r2SCAN run on rhombohedral Ca2Ni6GeC (R-3m), Co-for-Ni substitution, 1 out of 24 finished: substitution energy E_sub = 0.60 eV
PBEsol run on NaLiBe2P2 (P-3m1), Al substituting for Be, 1 in 8 finished: substitution energy E_sub = 0.86 eV
PET-OMat-S (machine-learned potential) run on orthorhombic strontium zinc gallium germanide (Sr2Zn4Ga3Ge) (C222), Al-for-Ga substitution (4-fold site), 1 out of 9 finished: substitution energy E_sub = 0.20 eV
r2SCAN+D4+SOC run on CdHgZn2Se4 (Pmm2), In substituting for Hg, 1 in 4 (remark: doubtful: it includes the strain energy of another functional's geometry) finished: substitution energy E_sub = 0.08 eV